{"compound": "(11-20)-oriented Al2InScN4 surface", "space_group": "P3m1, no. 156", "system": "slab thickness = 6.6 Å", "method": "HSEsol", "theoretical bandgap energy [eV]": 2.64}
{"compound": "CuBa2TeO6", "space_group": "I4/mmm, no. 139", "system": "substitutional Nb on the Te site, 1-in-4 replacement", "method": "r2SCAN+D3(BJ)", "net μ_spin per cell [μB]": 5, "highest spin magnetic moment among all atomic sites [μB]": 0.810}
{"compound": "ordered Cd0.5Zn0.5S", "space_group": "Cm, no. 8", "system": "substitutional Hg on the Cd site (site 1 of 2), 1-in-8 replacement", "method": "GGA-PBEsol", "substitution energy E_sub [eV]": 0.90}
{"compound": "(100)-oriented AgTi3 surface", "space_group": "P4/nmm, no. 129", "system": "slab thickness = 7.2 Å", "method": "GGA-PBEsol", "theoretical bandgap energy [eV]": 0.00}
{"compound": "Ba2Pt8As", "space_group": "Cm", "system": "Sr substituting for Ba, 1 in 6", "method": "HSEsol", "DOS within ~0.4 eV of EF [states/eV per atom]": 0.373}
{"compound": "InAgY4", "space_group": "P4/mmm, no. 123", "system": "substitutional Pd on the Ag site, 1-in-4 replacement", "method": "r²SCAN", "lattice parameter a [Å]": 3.570, "c lattice constant [Å]": 13.21, "avg. dopant–NN distance (8 neighbors) [Å]": 3.070, "per-atom volume change ΔV/V0 [%]": -0.573}
{"compound": "Ni9CoZr2", "space_group": "P4/mmm, no. 123", "system": "neutral vacant Zr site, simulation box of 48 atoms", "method": "r²SCAN", "average nearest-neighbor outward relaxation at the defect site [Å]": -0.091, "maximum host-atom displacement Δr_max [Å]": 0.114}
{"compound": "(001)-oriented TaTlSe3 surface", "space_group": "Pnma, no. 62", "system": "slab thickness = 7.4 Å", "method": "HISS", "VBM depth below vacuum [eV]": 5.75}
{"compound": "hafnium disilicide", "space_group": "C2/c, no. 15", "system": "substitutional Al on the Hf site, 1-in-10 replacement", "method": "r2SCAN+SOC", "remark": "doubtful: it includes the strain energy of another functional's geometry", "substitution energy E_sub [eV]": 3.77}
{"compound": "(11-20)-oriented Cu5NiRu2 surface", "space_group": "P3m1, no. 156", "system": "slab thickness = 5.1 Å", "method": "HSE", "remark": "doubtful: it includes the strain energy of another functional's geometry", "surface energy γ [J m-2]": 1.99}
{"compound": "TaCuAgLiTe4", "space_group": "P222, no. 16", "method": "HSE", "me* [m_0]": 1.01}
{"compound": "Zn5Pd", "space_group": "Amm2, no. 38", "method": "GGA-PBEsol", "volume per atom [Å³/atom]": 13.9}
{"compound": "(110)-oriented HfSc4Y surface", "space_group": "Amm2, no. 38", "system": "slab thickness = 8.3 Å", "method": "GGA-PBEsol", "vacuum work function [eV]": 3.21}
{"compound": "SnZrRa2O6", "space_group": "Fm-3m, no. 225", "system": "substitutional K on the Ra site, 1-in-8 replacement", "method": "GGA-PBEsol", "substitution energy E_sub [eV]": 4.07}
{"compound": "Bi2PdRhBa", "space_group": "P21/m, no. 11", "method": "optB88-vdW", "remark": "doubtful: it includes the strain energy of another functional's geometry", "formation energy from the elements [eV per atom]": -0.47}
{"compound": "(100)-oriented ScY4La4 surface", "space_group": "I4/mmm, no. 139", "system": "slab thickness = 10.6 Å", "method": "HSE", "theoretical bandgap energy [eV]": 0.00}
{"compound": "MnY2S4", "space_group": "Cmc21, no. 36", "system": "substitutional O on the S site (site 4 of 4), 1-in-16 replacement", "method": "GGA-PBEsol", "remark": "not the ground state; doubtful: the moment doesn't fit the electron count, so bands are partly filled on this k-mesh", "DOS within ~0.4 eV of EF [states/eV per atom]": 0.190, "spin polarisation of the electronic states near the Fermi level [%]": 77.09, "net μ_spin per cell [μB]": 19.8, "highest spin magnetic moment among all atomic sites [μB]": 4.232}
{"compound": "CaCs2Cl2I2", "space_group": "I4/mmm, no. 139", "system": "substitutional Te on the Cl site, 1-in-10 replacement", "method": "r2SCAN+D3(BJ)-ATM", "net μ_spin per cell [μB]": 1, "highest spin magnetic moment among all atomic sites [μB]": 0.566}
{"compound": "(100)-oriented Sn2CaK2S4 surface", "space_group": "C2/m, no. 12", "system": "slab thickness = 13.0 Å", "method": "GGA-PBEsol", "VBM depth below vacuum [eV]": 4.16}
{"compound": "(001)-oriented InAg8Au2 surface", "space_group": "C2/m, no. 12", "system": "slab thickness = 18.7 Å", "method": "r²SCAN", "DOS within ~0.2 eV of EF [states/eV per atom]": 0.264}
{"compound": "Mg4As3", "space_group": "I-43d, no. 220", "system": "neutral native Mg interstitial, magnesium-rich, 56 atoms/cell", "method": "r2SCAN+rVV10", "remark": "doubtful: it includes the strain energy of another functional's geometry", "defect formation enthalpy ΔHf [eV]": 0.11}
{"compound": "Al4SnInNi8Y2", "space_group": "C2/m, no. 12", "method": "r²SCAN", "formation energy from the elements [eV per atom]": -0.40}
{"compound": "(11-20)-oriented Cu3NiCo surface", "space_group": "R3m, no. 160", "system": "slab thickness = 3.7 Å", "method": "HSE", "remark": "doubtful", "vacuum work function [eV]": 4.27}
{"compound": "L12 Rh3Ta", "system": "substitutional Cu on the Ta site, 1-in-8 replacement", "method": "HSE", "substitution energy E_sub [eV]": 3.50}
{"compound": "Pt2Al3", "space_group": "P-3m1", "system": "Mo substituting for Pt, 1 in 18", "method": "r²SCAN", "remark": "doubtful", "substitution energy E_sub [eV]": 4.05}
{"compound": "MoSc5N6", "space_group": "C2/m, no. 12", "method": "PBEsol+DMFT", "largest long-lived d-shell local moment in the paramagnetic state [μB]": 0.913, "largest instantaneous d-shell magnetic moment [μB]": 1.900, "mass enhancement m*/m": 1.743}
{"compound": "Au3Ni3Te8", "space_group": "R-3m, no. 166", "system": "substitutional Cu on the Au site (6-fold site), 1-in-6 replacement", "method": "r²SCAN", "substitution energy E_sub [eV]": -0.08}
{"compound": "BiSbSeTe2", "space_group": "Cm, no. 8", "system": "two-dimensional crystal, 1-layer slab", "method": "r2SCAN+D3(BJ)", "theoretical direct gap Eg,dir [eV]": 1.085}
{"compound": "Co7InMn4Si4", "space_group": "Fd-3m, no. 227", "system": "well-separated dopants", "method": "GGA-PBEsol", "DOS within ~0.4 eV of EF [states/eV per atom]": 0.446, "spin polarisation of the electronic states near the Fermi level [%]": 10.53, "net μ_spin per cell [μB]": 40, "highest spin magnetic moment among all atomic sites [μB]": 3.081}
{"compound": "(001)-oriented TiV2O5 surface", "space_group": "Cmcm, no. 63", "system": "slab thickness = 9.7 Å", "method": "HISS", "remark": "doubtful: this k-mesh is coarse for a metal", "EA [eV]": 2.58}
{"compound": "(100)-oriented Fe2La3N3P2 surface", "space_group": "I4/mmm, no. 139", "system": "slab thickness = 5.6 Å", "method": "r²SCAN", "total magnetic moment per atom [μB/atom]": 0.40}
{"compound": "InCu2BaSe4", "space_group": "I-42m, no. 121", "method": "HSE", "theoretical bandgap energy [eV]": 0.00}